Zn₂Sn₂AsP₃ (#5); optB86b-vdW (remark: doubtful: it includes the strain energy of another functional's geometry); energy of mixing ΔE_mix (reference states: ZnSnAs₂ and ZnSnP₂, both in space group I4̄2d): 2.843 meV atom⁻¹